Computed values

[r²SCAN] Mo11FeSi24 in C2: density = 6.23 g/cm³, energy above competing phases = 67 meV/atom, cohesive energy = 5.35 eV/atom
[r²SCAN] Hf3AlO in Cmcm: net magnetic moment = 0.00 μB/atom
[r²SCAN] PbHfO3 in Pbam, (001) surface: semilocal electron affinity = 1.55 eV, semilocal ionisation energy = 4.89 eV
[HSE06] sodium hexafluorobismuthate in No. 148: calculated least direct gap = 5.34 eV, calculated band gap with spin-orbit coupling = 5.32 eV